Calculated properties

compound  symmetry  system  method  remark  result
K₂TeBr₄I₂  C2/m, No. 12  (001) face, 19.3 Å thick film  GGA-PBEsol  -  EA 4.0 eV
Ba₂As  Fm3̄m, No. 225  neutral As vacancy (VAs), 24 atoms/cell  HSE  -  N(E) within ~0.4 eV of E_F 0.652 states/eV per atom
FeCo₃  R3̄m, No. 166  -  PBEsol+SOC  -  net magnetization 1.8 μ_B/atom
RbScTe₂  P6₃/mmc, No. 194  (112̄0) face, 6.4 Å thick film  MACE-MPA-0+D3(BJ) (machine-learned potential)  -  γ_surf 0.6 J m-2
ZrPt₂Ag  I4/mmm, No. 139  -  r²SCAN  -  N(E) within ~0.4 eV of E_F 0.348 states/eV per atom
velikite (Cu₂HgSnS₄)  -  Mo dopant on a Hg site (MoHg), 1-in-4 replacement  rMS-RPBEl  doubtful: the moment doesn't fit the electron count, so bands are partly filled on this k-mesh  computed electronic gap between occupied and empty levels 0.000 eV
Ca2Ag5Zn2  P4/mmm  neutral Zn-on-Ca antisite (12-fold site), 36-atom cell, from the pure elements  N12  doubtful: it includes the strain energy of another functional's geometry  defect formation energy 0.4 eV
BaSrCrNbO₆  F4̄3m, No. 216  -  GGA-PBEsol  not the ground state  isotropic aggregate V_S 4.150 km/s; Debye temperature from elastic constants 592.4 K
Cu₂InSi  P2₁/m, No. 11  -  r²SCAN  -  cell length a 4.025 Å; b 4.958 Å; cell parameter along the c axis 6.362 Å; calculated density 7.149 g/cm^3; mean nearest-neighbor separation 2.485 Å; interaxial angle β in the conventional cell 98.91 °
Ti3Mo3Al2  R32  (10-10) surface, 4.1 Å film  EAM (force field)  -  γ_surf 1.4 J m-2
NaLaTi2O6  R3  neutral Ti vacancy (site 2 of 2), 40-atom cell  r2SCAN-L  doubtful: the cell isn't fully relaxed  net magnetic moment of the simulation cell (spin only) 4.002 μB; largest single-site spin moment (m_max) 0.564 μB
CrSnO₄  I4̄m2, No. 119  (100) face, 7.6 Å thick film  r²SCAN  -  net magnetization 0.3 μ_B/atom
Hf₄IrPd  P4/mcc, No. 124  Pt dopant on a Pd site (PtPd), 1-in-4 replacement  r²SCAN  -  substitution energy E_sub -1.1 eV
TlSe-type InGaTe₂  I4/mcm, No. 140  Ti dopant on a Ga site (TiGa), 1-in-8 replacement  r²SCAN  -  cell length a 8.645 Å; cell parameter along the c axis 6.685 Å; ⟨d_NN⟩ (dopant site, 4-fold coordination) 2.636 Å; lattice volume change on a per-atom basis 0.852 %
Ba₂IrNiZn₆  R3̄m, No. 166  -  GGA-PBEsol  -  computed electronic band gap 0.0 eV
CdHgTe₂  Pm, No. 6  In dopant on a Hg site (InHg) (site 1 of 3), 1-in-6 replacement  r²SCAN  -  cell length a 8.088 Å; b 4.685 Å; cell parameter along the c axis 11.37 Å; ⟨d_NN⟩ (dopant site, 4-fold coordination) 2.880 Å; lattice volume change on a per-atom basis 1.488 %
Ni7Zn3  C2/m  (010) surface, 7.2 Å film  GGA-PBEsol  -  mean nearest-neighbor separation 2.416 Å; slab thickness d between the centres of the outermost atoms 5.577 Å; min. internuclear distance 2.385 Å
Mg₂ZnO₃  Cmc2₁, No. 36  (110) face, 9.8 Å thick film  r²SCAN  -  EA 3.0 eV
ZrCuAl2  C2/m  Ti substituting for Zr (16-fold site), 1 in 9  GGA-PBEsol  -  N(E) within ~0.4 eV of E_F 0.337 states/eV per atom
Pt₂PdZn₄  I4/mmm, No. 139  Li dopant on a Zn site (LiZn), 1-in-16 replacement  r²SCAN  -  cell length a 6.152 Å; cell parameter along the c axis 5.696 Å; ⟨d_NN⟩ (dopant site, 12-fold coordination) 2.792 Å; lattice volume change on a per-atom basis -0.330 %
TiCu₃Zn₄  P4/mmm, No. 123  -  r²SCAN  -  cell length a 3.932 Å; cell parameter along the c axis 6.840 Å
CaZrO₃  -  (010) slab, about 10 Å thick, orientation given in the ordered crystal's axes, with strontium in place of the outermost calcium  HISS  -  computed electronic band gap 2.7 eV
Ni₂B  I4/mcm, No. 140  Ag dopant on a Ni site (AgNi), 1-in-16 replacement  optPBE-vdW  -  N(E) within ~0.4 eV of E_F 0.643 states/eV per atom
SbP  R3m, No. 160  -  PBEsol+D3(BJ)  -  computed electronic band gap 0.0 eV
Ni₇In₃  C2/m, No. 12  -  BLYP  -  N(E) within ~0.2 eV of E_F 0.720 states/eV per atom
YScIr  Pnma, No. 62  (010) face, 12.7 Å thick film  r2SCAN+SOC  -  work function φ 3.2 eV
LaScNi10  Pmmm  neutral Ni vacancy (site 1 of 5), 24-atom cell, from the pure elements  WC  doubtful: it includes the strain energy of another functional's geometry  defect formation energy 2.1 eV
In₂AlGaSe₆  P1, No. 1  -  DFT-LDA  -  hole conductivity effective mass (directional harmonic mean) 0.329 m₀
BaLa₈Ir₄  C2/m, No. 12  (110) face, 8.2 Å thick film  r²SCAN  -  N(E) within ~0.2 eV of E_F 0.858 states/eV per atom
Ti₂Ge  I4/mmm, No. 139  Pb dopant on a Ge site (PbGe), 1-in-10 replacement  r2SCAN+SOC  -  substitution energy E_sub 1.8 eV
Sc2MoMn  P4mm  (110) surface, 8.5 Å film  GGA-PBEsol  -  N(E) within ~0.2 eV of E_F 0.988 states/eV per atom
Nb₂B₃  Cmcm, No. 63  (001) face, 4.7 Å thick film  r²SCAN  -  mean nearest-neighbor separation 2.018 Å; slab thickness d between the centres of the outermost atoms 3.072 Å; min. internuclear distance 1.758 Å